Computed values

AuRhRu₂La₆ (No. 146) by r2SCAN → bulk modulus B_0 37 GPa